Relaxed structures from a DFT study of Fe on Si's site at the Si core of the Lomer edge dislocation in SiC (F-43m)

They can include metastable forms and reference structures, such as a clean host or a free molecule. Learned potentials proposed many of the starting structures, and made any amorphous part.

The defect in the dipole's cell (C280FeSi279, charge -2, net moment 4 μB), relaxed in r2SCAN:
560
Lattice="15.3561 -15.482 -1.5404 15.3562 15.482 1.5401 0 0 12.3218" pbc="T T T"
Si 15.321 -13.819 0.001
C 13.918 -12.653 0.001
C 16.974 -12.726 0.001
Si 15.749 -9.397 0.002
Si 18.829 -9.442 0.003
Si 12.738 -9.321 0.001
Si 9.728 -9.209 0.001
C 14.275 -8.266 0.001
C 17.31 -8.303 0.001
C 20.42 -8.336 -0.008
C 8.186 -8.197 0.001
C 11.269 -8.21 0.001
Si 6.648 -5.163 0
Si 9.726 -5.163 0
Si 12.736 -5.071 0
Si 15.732 -4.987 0.001
Si 18.819 -4.948 0
Si 21.964 -4.885 0.001
Si 25.119 -4.884 0.001
C 8.187 -4.182 0
C 5.178 -4.061 0
C 11.197 -4.061 0
C 14.164 -3.906 0.001
C 17.213 -3.858 0.001
C 20.338 -3.79 0.001
C 26.748 -3.789 0
C 23.542 -3.692 0
Si 7.038 -1.04 -0.002
Si 9.339 -1.039 -0.002
Si 4.182 -0.676 -0.002
Si 12.196 -0.676 -0.002
Si 1.131 -0.58 0.001
Si 15.246 -0.581 0.001
Si 18.351 -0.517 0.001
Si 28.735 -0.515 0
Si 21.547 -0.37 0.001
Si 25.537 -0.368 0
C 15.072 -14.904 1.541
Si 14.074 -11.564 1.541
Si 17.123 -11.629 1.541
C 18.74 -10.564 1.541
C 15.658 -10.491 1.541
C 12.675 -10.376 1.541
Si 8.187 -7.184 1.541
Si 11.273 -7.187 1.541
Si 14.287 -7.195 1.541
Si 17.325 -7.191 1.541
Si 20.431 -7.2 1.541
Si 23.543 -7.212 1.541
C 6.64 -6.179 1.541
C 9.734 -6.179 1.541
C 12.777 -6.119 1.541
C 15.786 -6.081 1.541
C 18.862 -6.07 1.541
C 21.987 -6.034 1.541
Si 8.188 -3.176 1.54
Si 5.251 -3.015 1.54
Si 11.125 -3.015 1.54
Si 14.038 -2.818 1.541
Si 17.093 -2.754 1.541
Si 20.252 -2.665 1.541
Si 26.832 -2.666 1.54
Si 23.54 -2.537 1.541
C 6.773 -2.053 1.539
C 9.602 -2.053 1.539
C 3.932 -1.758 1.541
C 12.444 -1.758 1.541
C 15.463 -1.669 1.541
C 18.559 -1.612 1.541
C 28.53 -1.61 1.541
C 21.771 -1.481 1.541
C 25.316 -1.479 1.541
Si 6.278 1.431 1.534
Si 10.1 1.43 1.532
Si 3.066 1.602 1.542
Si 13.31 1.602 1.541
Si 16.408 1.663 1.54
Si 19.432 1.757 1.541
Si 27.652 1.758 1.541
Si 22.252 2.082 1.541
Si 24.832 2.083 1.541
C 8.188 2.273 1.458
C 4.797 2.651 1.543
C 11.579 2.651 1.541
C 14.757 2.757 1.54
C 17.811 2.829 1.54
C 20.699 3.046 1.541
C 26.386 3.046 1.541
C 23.542 3.32 1.541
Si 12.901 6.04 1.542
Si 15.98 6.084 1.541
Si 18.99 6.16 1.541
Si 22 6.272 1.541
C 8.187 7.11 1.542
C 11.31 7.147 1.531
C 14.419 7.18 1.54
C 17.454 7.217 1.54
C 20.459 7.272 1.541
Si 18.995 10.41 1.541
Si 12.911 10.535 1.54
Si 15.999 10.494 1.541
C 14.518 11.625 1.54
C 17.567 11.576 1.541
Si 6.608 5.946 1.553
Si 9.766 5.946 1.552
Si 15.321 -13.818 3.081
C 13.918 -12.653 3.081
C 16.974 -12.726 3.081
Si 15.749 -9.397 3.08
Si 18.829 -9.441 3.079
Si 12.738 -9.321 3.081
Si 9.728 -9.209 3.081
C 14.275 -8.265 3.081
C 17.31 -8.303 3.082
C 20.42 -8.336 3.09
C 8.186 -8.197 3.081
C 11.269 -8.21 3.081
Si 6.648 -5.162 3.081
Si 9.726 -5.162 3.081
Si 12.735 -5.071 3.081
Si 15.731 -4.987 3.081
Si 18.819 -4.948 3.082
Si 21.964 -4.885 3.081
Si 25.119 -4.884 3.081
C 8.187 -4.18 3.081
C 5.178 -4.06 3.081
C 11.196 -4.06 3.081
C 14.163 -3.906 3.081
C 17.213 -3.858 3.082
C 20.338 -3.79 3.082
C 26.749 -3.789 3.081
C 23.542 -3.692 3.081
Si 7.041 -1.042 3.081
Si 9.336 -1.042 3.081
Si 4.191 -0.67 3.081
Si 12.187 -0.67 3.08
Si 1.134 -0.579 3.081
Si 15.243 -0.58 3.081
Si 18.35 -0.517 3.081
Si 28.737 -0.515 3.081
Si 21.546 -0.37 3.081
Si 25.537 -0.368 3.081
C 5.907 0.374 3.081
C 10.468 0.374 3.08
C 2.806 0.516 3.082
C 13.57 0.517 3.08
C 16.66 0.577 3.08
C 19.756 0.673 3.081
C 27.33 0.674 3.081
C 22.723 1.066 3.081
C 24.362 1.067 3.081
Fe 8.19 3.576 3.08
Si 4.913 3.777 3.082
Si 11.462 3.777 3.08
Si 14.607 3.852 3.08
Si 17.654 3.916 3.08
Si 20.606 4.096 3.081
Si 26.478 4.098 3.081
Si 23.542 4.284 3.081
C 6.491 4.856 3.082
C 9.882 4.856 3.079
C 12.989 4.92 3.08
C 16.071 4.992 3.08
C 19.053 5.106 3.081
C 22.012 5.267 3.081
C 25.072 5.267 3.081
Si 11.299 8.282 3.08
Si 14.405 8.291 3.08
Si 17.442 8.286 3.081
Si 20.457 8.294 3.081
C 9.743 9.449 3.081
C 12.868 9.413 3.081
C 15.944 9.402 3.081
C 18.953 9.363 3.081
Si 14.638 12.727 3.081
Si 17.694 12.664 3.081
C 16.27 13.814 3.081
C 15.07 -14.905 4.621
Si 14.077 -11.565 4.621
Si 17.129 -11.632 4.62
C 18.762 -10.562 4.62
C 15.666 -10.491 4.621
C 12.677 -10.376 4.621
Si 8.187 -7.184 4.621
Si 11.273 -7.188 4.621
Si 14.288 -7.195 4.621
Si 17.326 -7.19 4.622
Si 20.43 -7.197 4.623
Si 23.543 -7.212 4.616
C 6.639 -6.179 4.621
C 9.734 -6.179 4.621
C 12.777 -6.12 4.621
C 15.786 -6.082 4.622
C 18.862 -6.069 4.625
C 21.987 -6.035 4.622
Si 8.188 -3.176 4.622
Si 5.251 -3.015 4.622
Si 11.125 -3.015 4.622
Si 14.038 -2.818 4.621
Si 17.093 -2.754 4.622
Si 20.253 -2.665 4.622
Si 26.832 -2.666 4.621
Si 23.54 -2.537 4.621
C 6.773 -2.053 4.623
C 9.602 -2.053 4.623
C 3.932 -1.758 4.621
C 12.444 -1.758 4.621
C 15.463 -1.669 4.621
C 18.559 -1.611 4.622
C 28.53 -1.61 4.621
C 21.771 -1.481 4.622
C 25.316 -1.479 4.621
Si 6.278 1.431 4.629
Si 10.1 1.43 4.628
Si 3.066 1.602 4.621
Si 13.31 1.602 4.619
Si 16.408 1.663 4.621
Si 19.432 1.757 4.621
Si 27.652 1.758 4.621
Si 22.252 2.082 4.622
Si 24.832 2.083 4.621
C 4.796 2.651 4.62
C 11.578 2.652 4.619
C 14.757 2.757 4.62
C 17.811 2.829 4.62
C 20.699 3.046 4.621
C 26.386 3.046 4.621
C 23.542 3.32 4.621
Si 6.607 5.946 4.61
Si 9.766 5.946 4.609
Si 12.901 6.04 4.618
Si 15.98 6.084 4.62
Si 18.991 6.16 4.621
Si 22 6.272 4.621
C 8.187 7.11 4.619
C 11.31 7.147 4.63
C 14.419 7.18 4.621
C 17.454 7.217 4.621
C 20.459 7.273 4.621
Si 18.996 10.411 4.621
Si 12.911 10.535 4.621
Si 16 10.494 4.621
C 14.519 11.626 4.621
C 17.568 11.577 4.621
C 8.183 2.274 4.703
Si 8.186 3.552 6.142
Si 15.318 -13.819 6.161
C 13.918 -12.652 6.162
C 16.971 -12.725 6.162
Si 15.751 -9.398 6.161
Si 18.833 -9.444 6.16
Si 12.739 -9.321 6.161
Si 9.728 -9.209 6.161
C 20.432 -8.353 6.161
C 14.277 -8.266 6.161
C 17.315 -8.305 6.161
C 8.186 -8.198 6.161
C 11.27 -8.21 6.161
Si 6.648 -5.163 6.162
Si 9.727 -5.163 6.162
Si 12.736 -5.071 6.161
Si 15.732 -4.987 6.162
Si 18.819 -4.947 6.163
Si 21.965 -4.885 6.161
Si 25.118 -4.884 6.161
C 8.187 -4.182 6.162
C 5.177 -4.061 6.162
C 11.197 -4.061 6.162
C 14.164 -3.907 6.161
C 17.213 -3.858 6.163
C 20.338 -3.791 6.162
C 26.748 -3.789 6.162
C 23.542 -3.693 6.162
Si 7.037 -1.04 6.164
Si 9.339 -1.039 6.164
Si 4.182 -0.676 6.164
Si 12.195 -0.675 6.163
Si 1.131 -0.58 6.161
Si 15.246 -0.58 6.161
Si 18.351 -0.517 6.162
Si 28.735 -0.515 6.161
Si 21.547 -0.369 6.162
Si 25.537 -0.368 6.161
C 5.886 0.365 6.166
C 10.488 0.365 6.166
C 2.801 0.515 6.162
C 13.575 0.516 6.16
C 16.662 0.577 6.161
C 19.757 0.673 6.161
C 27.329 0.674 6.162
C 22.723 1.066 6.162
C 24.362 1.067 6.162
Si 4.916 3.759 6.156
Si 11.459 3.759 6.155
Si 14.601 3.85 6.159
Si 17.651 3.916 6.16
Si 20.605 4.097 6.161
Si 26.479 4.098 6.161
Si 23.542 4.285 6.161
C 6.596 4.778 6.157
C 9.777 4.778 6.155
C 12.967 4.921 6.159
C 16.063 4.992 6.16
C 19.051 5.106 6.161
C 22.011 5.267 6.161
C 25.073 5.267 6.161
Si 11.299 8.284 6.162
Si 14.404 8.291 6.161
Si 17.442 8.286 6.161
Si 20.457 8.294 6.161
C 9.742 9.448 6.162
C 12.867 9.414 6.164
C 15.944 9.401 6.161
C 18.953 9.363 6.161
Si 14.638 12.727 6.162
Si 17.694 12.664 6.161
C 16.27 13.814 6.161
C 15.069 -14.905 7.702
Si 14.077 -11.565 7.702
Si 17.128 -11.632 7.702
C 18.761 -10.562 7.702
C 15.666 -10.49 7.702
C 12.678 -10.376 7.702
Si 8.187 -7.185 7.702
Si 11.273 -7.188 7.702
Si 14.289 -7.196 7.702
Si 17.328 -7.192 7.702
Si 20.436 -7.205 7.702
Si 23.543 -7.211 7.701
C 6.639 -6.18 7.702
C 9.734 -6.18 7.701
C 12.778 -6.121 7.701
C 15.788 -6.083 7.702
C 18.867 -6.075 7.702
C 21.988 -6.037 7.702
Si 8.188 -3.178 7.702
Si 5.25 -3.017 7.702
Si 11.126 -3.017 7.702
Si 14.041 -2.82 7.702
Si 17.093 -2.754 7.702
Si 20.253 -2.665 7.702
Si 26.831 -2.666 7.701
Si 23.54 -2.537 7.702
C 6.772 -2.054 7.703
C 9.603 -2.054 7.703
C 3.928 -1.762 7.703
C 12.448 -1.762 7.702
C 15.464 -1.669 7.701
C 18.56 -1.611 7.702
C 28.529 -1.61 7.701
C 21.771 -1.481 7.702
C 25.316 -1.479 7.702
Si 6.237 1.431 7.7
Si 10.14 1.431 7.7
Si 3.054 1.599 7.701
Si 13.322 1.599 7.7
Si 16.411 1.663 7.701
Si 19.432 1.757 7.702
Si 27.651 1.758 7.702
Si 22.252 2.082 7.702
Si 24.832 2.083 7.702
C 8.188 2.409 7.712
C 4.781 2.653 7.702
C 11.594 2.654 7.7
C 14.76 2.758 7.7
C 17.812 2.83 7.701
C 20.699 3.046 7.702
C 26.386 3.047 7.702
C 23.542 3.32 7.702
Si 6.624 5.938 7.696
Si 9.749 5.937 7.695
Si 12.897 6.037 7.699
Si 15.978 6.084 7.7
Si 18.989 6.16 7.701
Si 22 6.272 7.702
C 8.187 7.109 7.7
C 11.297 7.13 7.7
C 14.415 7.178 7.7
C 17.452 7.216 7.701
C 20.458 7.272 7.701
Si 18.995 10.41 7.702
Si 12.91 10.535 7.702
Si 15.998 10.494 7.702
C 14.518 11.626 7.702
C 17.567 11.576 7.701
Si 15.318 -13.819 9.242
C 13.918 -12.652 9.242
C 16.971 -12.725 9.242
Si 15.751 -9.398 9.243
Si 18.833 -9.444 9.244
Si 12.739 -9.321 9.242
Si 9.728 -9.209 9.242
C 20.432 -8.353 9.243
C 14.277 -8.266 9.242
C 17.315 -8.305 9.242
C 8.186 -8.198 9.242
C 11.27 -8.21 9.242
Si 6.648 -5.164 9.242
Si 9.727 -5.163 9.242
Si 12.737 -5.072 9.242
Si 15.733 -4.988 9.242
Si 18.82 -4.948 9.241
Si 21.965 -4.885 9.242
Si 25.118 -4.884 9.242
C 8.187 -4.183 9.242
C 5.177 -4.062 9.242
C 11.197 -4.062 9.242
C 14.165 -3.908 9.242
C 17.214 -3.858 9.241
C 20.339 -3.791 9.242
C 26.748 -3.789 9.241
C 23.542 -3.693 9.241
Si 7.038 -1.041 9.242
Si 9.339 -1.041 9.242
Si 4.179 -0.678 9.242
Si 12.198 -0.678 9.241
Si 1.129 -0.581 9.242
Si 15.248 -0.582 9.242
Si 18.352 -0.517 9.242
Si 28.735 -0.515 9.242
Si 21.547 -0.369 9.242
Si 25.536 -0.368 9.242
C 5.895 0.372 9.242
C 10.481 0.372 9.241
C 2.8 0.515 9.242
C 13.576 0.515 9.241
C 16.662 0.577 9.241
C 19.758 0.674 9.242
C 27.329 0.675 9.242
C 22.723 1.066 9.242
C 24.362 1.067 9.242
Si 8.188 3.578 9.242
Si 4.912 3.76 9.242
Si 11.463 3.76 9.241
Si 14.602 3.85 9.241
Si 17.651 3.916 9.241
Si 20.605 4.097 9.242
Si 26.479 4.098 9.242
Si 23.542 4.285 9.242
C 6.595 4.783 9.242
C 9.777 4.783 9.241
C 12.968 4.922 9.241
C 16.063 4.993 9.241
C 19.051 5.106 9.242
C 22.011 5.267 9.242
C 25.073 5.267 9.242
Si 11.293 8.276 9.241
Si 14.402 8.289 9.241
Si 17.44 8.285 9.242
Si 20.456 8.293 9.242
C 9.741 9.446 9.242
C 12.863 9.409 9.241
C 15.942 9.4 9.241
C 18.952 9.362 9.242
Si 14.637 12.727 9.242
Si 17.691 12.661 9.242
C 16.268 13.814 9.242
C 15.07 -14.905 10.782
Si 14.077 -11.565 10.783
Si 17.129 -11.632 10.784
C 18.762 -10.562 10.784
C 15.666 -10.491 10.783
C 12.678 -10.376 10.782
Si 8.187 -7.185 10.782
Si 11.273 -7.188 10.782
Si 14.288 -7.196 10.782
Si 17.326 -7.191 10.783
Si 20.43 -7.198 10.781
Si 23.543 -7.212 10.787
C 6.639 -6.18 10.782
C 9.734 -6.18 10.782
C 12.777 -6.12 10.782
C 15.787 -6.082 10.782
C 18.863 -6.069 10.779
C 21.987 -6.035 10.782
Si 8.188 -3.178 10.781
Si 5.25 -3.017 10.782
Si 11.126 -3.017 10.781
Si 14.041 -2.82 10.781
Si 17.094 -2.755 10.782
Si 20.253 -2.665 10.782
Si 26.831 -2.666 10.782
Si 23.54 -2.537 10.782
C 6.772 -2.055 10.781
C 9.603 -2.054 10.78
C 3.928 -1.762 10.781
C 12.448 -1.762 10.781
C 15.465 -1.67 10.782
C 18.56 -1.612 10.782
C 28.529 -1.61 10.782
C 21.771 -1.481 10.782
C 25.316 -1.479 10.782
Si 6.238 1.431 10.783
Si 10.14 1.431 10.782
Si 3.054 1.599 10.783
Si 13.322 1.599 10.782
Si 16.411 1.663 10.782
Si 19.432 1.757 10.782
Si 27.651 1.758 10.782
Si 22.252 2.082 10.782
Si 24.832 2.083 10.782
C 8.186 2.409 10.771
C 4.781 2.653 10.783
C 11.594 2.654 10.781
C 14.76 2.758 10.781
C 17.812 2.83 10.781
C 20.699 3.046 10.782
C 26.386 3.047 10.782
C 23.542 3.32 10.782
Si 6.625 5.938 10.788
Si 9.75 5.938 10.788
Si 12.897 6.037 10.783
Si 15.978 6.084 10.782
Si 18.989 6.16 10.782
Si 22 6.272 10.782
C 8.187 7.109 10.783
C 11.297 7.13 10.782
C 14.415 7.178 10.782
C 17.452 7.216 10.782
C 20.458 7.272 10.782
Si 18.994 10.409 10.782
Si 12.91 10.535 10.78
Si 15.998 10.493 10.782
C 14.517 11.625 10.781
C 17.566 11.574 10.782
C 5.887 0.365 12.318
C 10.489 0.365 12.317
C 2.801 0.515 12.323
C 13.575 0.515 12.322
C 16.662 0.577 12.322
C 19.757 0.673 12.322
C 27.329 0.674 12.322
C 22.723 1.066 12.322
C 24.362 1.067 12.322
Si 8.188 3.552 12.341
Si 4.916 3.759 12.329
Si 11.46 3.759 12.327
Si 14.601 3.85 12.323
Si 17.651 3.916 12.322
Si 20.605 4.097 12.323
Si 26.479 4.098 12.322
Si 23.542 4.285 12.323
C 6.596 4.778 12.328
C 9.777 4.778 12.327
C 12.968 4.921 12.323
C 16.063 4.992 12.322
C 19.051 5.106 12.322
C 22.011 5.267 12.323
C 25.073 5.267 12.322
Si 11.299 8.284 12.321
Si 14.404 8.291 12.322
Si 17.441 8.285 12.322
Si 20.456 8.293 12.322
C 9.742 9.448 12.321
C 12.867 9.414 12.319
C 15.943 9.401 12.322
C 18.952 9.362 12.322
Si 14.637 12.726 12.322
Si 17.691 12.661 12.322
C 16.268 13.813 12.322
